Calculated properties

bare Co(0001) slab, tetrakis(dimethylamido)hafnium adsorbed on a full inhibitor layer of (dimethylamino)trimethylsilane (bound by SiMe3(NMe2) → SiC5H14N* + ½ H2; 2.0 per nm²), 1.47 nm² cell / r2SCAN+rVV10 / shortest intermolecular H···H contact (molecule to inhibitor): 2.07 Å / height of the precursor Hf atom above the topmost heavy atom of the undisturbed layer: 1.2 Å / net molecular charge in the adsorbed state (Bader partitioning): -0.01 e
amorphous HfO$_{2}$ with 6.7 OH per 100 Å² of surface, (cyclopentadienyl)tris(dimethylamido)hafnium adsorbed on a full inhibitor layer of butanoic acid (bound by nPrCOOH + OH* → C4H7O2* + H2O; 5.0 per nm²), 1.19 nm² cell / r2SCAN+rVV10 (remark: one patch of a glass that a learned potential made) / shortest intermolecular H···H contact (molecule to inhibitor): 2.16 Å / height of the precursor Hf atom above the topmost heavy atom of the undisturbed layer: 1.3 Å / net molecular charge in the adsorbed state (Bader partitioning): 0.01 e
hydroxylated m-ZrO$_{2}$($\bar{1}$11) surface (4.5 bridging OH/nm²), tetrakis(dimethylamido)hafnium adsorbed on a full inhibitor layer of trimethoxy(propyl)silane (bound by Si(nPr)(OMe)3 + H* → SiC5H13O2* + CH4O; 2.3 per nm²), 1.33 nm² cell / r2SCAN+rVV10 / shortest intermolecular H···H contact (molecule to inhibitor): 1.96 Å / height of the precursor Hf atom above the topmost heavy atom of the undisturbed layer: 2.2 Å / net molecular charge in the adsorbed state (Bader partitioning): 0.01 e
bare Ru(0001) slab, (cyclopentadienyl)tris(dimethylamido)hafnium adsorbed on a full inhibitor layer of hexanethiol (bound by HexSH → C6H13S* + ½ H2; 5.7 per nm²), less one molecule per cell,, 1.57 nm² cell / r2SCAN+rVV10 / shortest intermolecular H···H contact (molecule to inhibitor): 2.24 Å / height of the precursor Hf atom above the topmost heavy atom of the undisturbed layer: 2.4 Å / net molecular charge in the adsorbed state (Bader partitioning): 0.01 e